DFT results

1. Ca1 Ga1 Pb1 Pt2 (space group P4/nmm), -2.4% biaxial strain in the (001) plane, other dimensions held: optB88-vdW calculated energy gap 0.0 eV
2. niningerite (MgS): DD-r2SCANH calculated energy gap 4.7 eV
3. Mg2SeS (space group P-4m2), -1% uniaxial strain along [100]: DD-r2SCANH calculated energy gap 4.7 eV
4. Br3 Cl1 I2 Rb2 W1 (space group Fmm2), +1% uniaxial strain along [100]: r2SCAN meta-GGA D(E) averaged from about 0.2 eV below to about 0.2 eV above EF 1.171 states/eV per atom